Calculated properties

Formula	Symmetry	Case	Functional	Result
α-MgSO<sub>4</sub>	-	-	the Bethe-Salpeter equation (on r²SCAN's bands)	E<sub>b</sub>^BSE (lowest singlet exciton) 1.169 eV; E(S<sub>1</sub>) − E(T<sub>1</sub>) 505.9 meV; splitting between the lowest singlet and the first non-dark singlet 685 meV
ordered Ga<sub>0.5</sub>Al<sub>0.5</sub>PO<sub>4</sub>	C2, #5	-	the Bethe-Salpeter equation (on r²SCAN's bands)	E<sub>b</sub>^BSE (lowest singlet exciton) 1.313 eV; E(S<sub>1</sub>) − E(T<sub>1</sub>) 308.4 meV; oscillator strength f of the lowest-energy bright exciton, maximized over light polarization 1.24 per nm³; first bright exciton's total oscillator strength 0.41 per nm³; splitting between the lowest singlet and the first non-dark singlet 0.000 meV; energy offset ΔE of the lowest optically bright exciton from the lowest singlet state 375 meV
Pb(BF<sub>4</sub>)Cl	Pmn2<sub>1</sub>, #31	gap: HSE06	the Bethe-Salpeter equation (on r²SCAN's bands)	E<sub>b</sub>^BSE (lowest singlet exciton) 0.936 eV; energy offset ΔE of the lowest optically bright exciton from the lowest singlet state 0.000 meV; splitting between the lowest singlet and the first non-dark singlet 0.000 meV; first bright exciton's total oscillator strength 6.19 per nm³; oscillator strength f of the lowest-energy bright exciton, maximized over light polarization 18.6 per nm³; E(S<sub>1</sub>) − E(T<sub>1</sub>) 300.3 meV
Al<sub>3</sub>BN<sub>4</sub>	Cm, #8	-	the Bethe-Salpeter equation (on r²SCAN's bands)	E<sub>b</sub>^BSE (lowest singlet exciton) 0.312 eV; oscillator strength f of the lowest-energy bright exciton, maximized over light polarization 2.6 per nm³; first bright exciton's total oscillator strength 0.88 per nm³; splitting between the lowest singlet and the first non-dark singlet 0.000 meV; energy offset ΔE of the lowest optically bright exciton from the lowest singlet state 0.000 meV
cubic SrTiO<sub>3</sub>	Pm-3m, #221	-	the Bethe-Salpeter equation (on r²SCAN's bands)	E<sub>b</sub>^BSE (lowest singlet exciton) 0.221 eV; E(S<sub>1</sub>) − E(T<sub>1</sub>) 8.5 meV; oscillator strength f of the lowest-energy bright exciton, maximized over light polarization 2.6 per nm³; first bright exciton's total oscillator strength 2.56 per nm³; splitting between the lowest singlet and the first non-dark singlet 11 meV; energy offset ΔE of the lowest optically bright exciton from the lowest singlet state 11 meV
β-ZnMoO<sub>4</sub>	-	-	the Bethe-Salpeter equation (on r²SCAN's bands)	E<sub>b</sub>^BSE (lowest singlet exciton) 0.405 eV; E(S<sub>1</sub>) − E(T<sub>1</sub>) 126.3 meV; oscillator strength f of the lowest-energy bright exciton, maximized over light polarization 1.6 per nm³; first bright exciton's total oscillator strength 0.54 per nm³; splitting between the lowest singlet and the first non-dark singlet 0.000 meV; energy offset ΔE of the lowest optically bright exciton from the lowest singlet state 0.000 meV
CsBrF<sub>4</sub>	Immm, #71	-	the Bethe-Salpeter equation (on r²SCAN's bands)	E<sub>b</sub>^BSE (lowest singlet exciton) 3.593 eV; E(S<sub>1</sub>) − E(T<sub>1</sub>) 823.2 meV; oscillator strength f of the lowest-energy bright exciton, maximized over light polarization 1.06 per nm³; first bright exciton's total oscillator strength 0.35 per nm³; splitting between the lowest singlet and the first non-dark singlet 2174 meV; energy offset ΔE of the lowest optically bright exciton from the lowest singlet state 2240 meV
pyrochlore Y<sub>2</sub>Ti<sub>2</sub>O<sub>7</sub>	-	-	the Bethe-Salpeter equation (on r²SCAN's bands)	E<sub>b</sub>^BSE (lowest singlet exciton) 0.415 eV; energy offset ΔE of the lowest optically bright exciton from the lowest singlet state 0.000 meV; splitting between the lowest singlet and the first non-dark singlet 0.000 meV; first bright exciton's total oscillator strength 6.04 per nm³; oscillator strength f of the lowest-energy bright exciton, maximized over light polarization 6.0 per nm³; E(S<sub>1</sub>) − E(T<sub>1</sub>) 68.3 meV
SrGe(BO<sub>3</sub>)<sub>2</sub>	R-3, #148	-	the Bethe-Salpeter equation (on r²SCAN's bands)	E<sub>b</sub>^BSE (lowest singlet exciton) 1.232 eV; energy offset ΔE of the lowest optically bright exciton from the lowest singlet state 158 meV; splitting between the lowest singlet and the first non-dark singlet 158 meV; first bright exciton's total oscillator strength 2.40 per nm³; oscillator strength f of the lowest-energy bright exciton, maximized over light polarization 3.6 per nm³; E(S<sub>1</sub>) − E(T<sub>1</sub>) 251.7 meV
anatase-type ZrO<sub>2</sub>	I4<sub>1</sub>/amd, #141	gap: G0W0	the Bethe-Salpeter equation (on r²SCAN's bands)	E<sub>b</sub>^BSE (lowest singlet exciton) 0.552 eV; energy offset ΔE of the lowest optically bright exciton from the lowest singlet state 0.000 meV; splitting between the lowest singlet and the first non-dark singlet 0.000 meV; first bright exciton's total oscillator strength 5.27 per nm³; oscillator strength f of the lowest-energy bright exciton, maximized over light polarization 7.9 per nm³; E(S<sub>1</sub>) − E(T<sub>1</sub>) 60.1 meV